gaseous diiodosilane (SiH2I2), Si atom (bonded to 2 H and 2 I), isolated molecule by r²SCAN ΔSCF on r²SCAN+rVV10 geometries => Si 2p3/2 ionization potential (IP, relative to vacuum, aligned to one experimental line) 108.02 eV, Si 2p3/2 binding energy shift relative to Si bonded to 4 H in gas-phase SiH4 0.92 eV, initial-state component of the Si 2p3/2 binding energy shift with respect to Si coordinated by 4 H atoms in gaseous SiH4 1.95 eV, Si 2p3/2 core-level shift minus its initial-state part, relative to Si bonded to 4 H in gas-phase SiH4 -1.03 eV
amorphous In-Zn mixed oxide with a molar In-to-Zn ratio of 1:1, In atom (bonded to 6 O at 2.11 to 2.30 Å), pristine, quenched model 2 by LAK on r²SCAN geometries (remark: such values missed their lab check, which had only other elements; a learned potential made the glass) => ¹¹⁵In NMR quadrupolar coupling parameter C_Q 173 MHz